Crystal & Space group & System & Method & Remark & Result \\
\hline
sapphire (aluminum(III) oxide) & - & technetium substitutional on aluminum (TcAl), net spin 1 μB at charge +3 and 2 μB at charge +2 & HSE & such values missed their lab check & emission width at 0 K (electron capture at charge +3) 0.70 eV \\
polar orthorhombic (Pca21) ZrO2 with La on 6.25% of the cation sites and H on 3.12% of the anion sites & - & stress-free, one quasi-random Zr30La2O62H2 cell, uniform polarization reversal with oxygen crossing the cation planes, through Pbcm & HSE06 on r²SCAN+rVV10 geometries & not checked against measurements & switching barrier 154.2 meV per formula unit \\
baddeleyite (zirconium(IV) oxide) & - & silicon–titanium defect pair (SiZr–TiZr), charge +1, spin 1/2, about C1 symmetry, nucleus: Zr with 7 O at 2.04 to 2.28 Å, 2.18 Å from the atom with the most spin & DD-PBE0 on HSE06 geometries & a lower, rearranged state exists; the isotropic part is numerically unsure by about 3 MHz; the isotropic part lacks core polarization & isotropic ⁹¹Zr hyperfine coupling a 5.42 MHz \\
interstitial H near the interfaces of the HfO$_{2}$/SiO$_{2}$ stack on Si(001) & - & 2.0 Å into the amorphous HfO2 from interface 3, the second interface of SiO2 with HfO2, bonded to 1 O at charge +1, bonded to 2 Hf at charge -1 & HSE & one site in one model & net spin moment (charge state +1) 0.00 μB; length of the H atom's shortest bond, to O (charge state +1) 1.000 Å; intrinsic atomic orbital (IAO) charge of the H atom (charge state +1) 0.36 e \\
breakdown of RuCl2(CO)3* into RuCl2(CO)2* and CO* on an Ru(0001) surface carrying a preadsorbed Al layer of 13.8 atoms per nm² & - & in-plane cell area 1.02 nm² & harmonic transition-state theory on r²SCAN+rVV10//rev-vdW-DF2 & the same calculation in rev-vdW-DF2 missed its lab check on clean surfaces' barriers; an adsorbed state may be short-lived; it may split as it lands; the surface itself rearranges; only an estimate, as no saddle converged; may be too fast, as any rise to the separated fragments isn't counted & log10 of the forward rate constant in s⁻¹ (200 °C) -0.3; log10 of the forward rate constant in s⁻¹ (300 °C) 2.1; log10 of the forward rate constant in s⁻¹ (400 °C) 3.8 \\
metathesis reaction GeH$_{3}$CH$_{2}$CH$_{3}$ + Zn(C$_{2}$H$_{5}$)$_{2}$ → GeH$_{2}$(CH$_{2}$CH$_{3}$)$_{2}$ + ZnH(C$_{2}$H$_{5}$) in the gas phase & - & - & ωB97X-D3(BJ) & - & reaction entropy at 298 K and 1 bar -16.2 J/(mol K); zero-point contribution to the reaction enthalpy 0.1 kJ/mol \\
Al(Mg) Σ11 (332)/[1-10] symmetric tilt grain boundary, fcc Al host with Mg at the boundary & - & one solute atom per 1.12 nm² & RPBE & only its sign in r2SCAN was checked against measurements & Rice-Wang change in the work of separation per solute atom (negative if embrittling) (solute left where the cleavage finds it) -0.02 eV \\
amorphous In-Ga-Zn oxide (In:Ga:Zn = 2:3:1) & - & O atom (bonded to 2 In and 1 Ga; 2.73 Å from the defect) at an O vacancy with one H 5.5 Å away (charge +1; as H on metal; the missing O was bonded to 1 In and 2 Ga; the metals nearest to the vacant site are Ga at 1.8 Å, Ga at 2.1 Å, In at 2.3 Å, Ga at 2.8 Å and Ga at 3.3 Å) & HSE06 on r²SCAN geometries & such values missed their lab check; a learned potential made the glass & quadrupole coupling C_Q of ¹⁷O 4.64 MHz \\
O-covered W(110) (2×1, 0.5 ML, threefold hollows) & - & band of the Hf-O stretch of O bonded to Hf and two W (mixed with the W-O stretch of O bonded to Hf and two W; one mode per cell) at the reacting site after the step HfCl4 → HfCl3* + Cl*, 1.1 nm² cell & rev-vdW-DF2 & such values missed their lab check in r2SCAN+rVV10; the product may have lower forms & harmonic wavenumber 636 cm-1 \\
tetragonal Ti$_{2}$CN & I4$_{1}$/amd & diffusion of the Ni$_\text{Ti}$-V$_\text{Ti}$ complex, an ordered alloy & PBEsol on r²SCAN geometries & not checked against measurements & solute-vacancy binding energy (positive if they attract) 0.15 eV \\
4H-SiC & P63mc & Rh on Si's site, 4H polytype, charge -1, spin 1, on the hexagonal site of Si, about Cs symmetry, nucleus: C with 4 Si at 1.88 to 1.90 Å, 4.76 Å from the atom with the most spin & DD-PBE0 on HSE06 geometries & the ground state is unsure & isotropic ¹³C hyperfine coupling a 9.16 MHz; axial ¹³C hyperfine coupling b (A∥ = a + 2b) 1.03 MHz; net spin on the atom (in its Voronoi cell) 0.021 electrons \\
interstitially dissolved F in the subsurface region of CoSi(100) terminated by Co and Si & - & the most weakly bound atom of an adsorbed layer of 5.1 F atoms/nm² (4 per cell), with the others left on the surface, most stable site 2.15 to 4.3 Å deep & rev-vdW-DF2 & metastable, as a structure with a displaced host atom lies lower & largest displacement of a host atom (in the cell, from all its F atoms together) 0.92 Å; strain energy of the host lattice (in the cell, from all its F atoms together) 2.53 eV \\